Calculated properties

Within SCAN, MnFe2Ni (space group P3m1) is found to have a density of states within about 0.2 eV of the Fermi level of 0.926 states/eV per atom, a mean Fermi velocity of 2.747 10⁵ m/s, a spin polarisation near the Fermi level of -54.70 % and a largest spin moment on one atom of 3.040 μB.

Within r2SCAN meta-GGA, ZnTi2 (space group I4/mmm) (on the lattice of Hf2Zn) is found to have a density of states within about 0.2 eV of the Fermi level of 0.913 states/eV per atom and a mean Fermi velocity of 2.742 10⁵ m/s.

Within PBE+D3(BJ), MoTaS4 (space group P-6m2) is found to have a density of states within about 0.2 eV of the Fermi level of 0.388 states/eV per atom, a shear modulus (Hill average) of 36.39 GPa, a Young's modulus (Hill average) of 90.89 GPa, an elastic constant C11 of 211.9 GPa, an elastic constant C12 of 62.08 GPa and an elastic constant C13 of 8.52 GPa.

Sn2Zn3Pt3 (space group Pmm2) (-1% uniaxial strain along [100]) was studied in r2SCAN meta-GGA, where its density of states within about 0.2 eV of the Fermi level equals 0.302 states/eV per atom, its energy relative to the unstrained cell equals 0.180 meV/atom and its uniaxial stress, positive in tension equals -0.368 GPa.